compound & case & functional & remark & result \\
\hline
α-In$_2$Se$_3$-prototype monolayer AlInSeTe$_2$ (top to bottom Te-In-Se-Al-Te) & relaxed starting from the polar arrangement, bottom metal 4-fold, top metal 6-fold coordinated & r2SCAN+rVV10 & - & lattice constant 4.164 Å \\
6-layer MoS$_2$ stack with stacking sequence AbA CaC BcB CaC AbA BcB from bottom to top & sites labeled bottom to top, uppercase for anions and lowercase for cations & rev-vdW-DF2 & not checked against measurements & lattice constant (fixed at the lone layer's) 3.163 Å; electrostatic potential step (vacuum above minus below) -63.4 mV; out-of-plane 2D polarization (positive upward) -0.561 pC/m \\
4-layer GaS with AbbA BccB CaaC AccA stacking & sites labeled bottom to top, uppercase for anions and lowercase for cations & optB86b-vdW & not checked against measurements & lattice constant (fixed at the lone layer's) 3.592 Å; electrostatic potential step (vacuum above minus below) -30.8 mV; out-of-plane 2D polarization (positive upward) -0.273 pC/m \\
antiparallel bilayer of H-WTe2 on SnS2 sliding from AbC AcA to AbC BaB stacking & stacking written from the bottom layer up, anion sites capitalized, lattice mismatch fully accommodated by strain & rev-vdW-DF2 & not checked against measurements & lattice constant 3.596 Å \\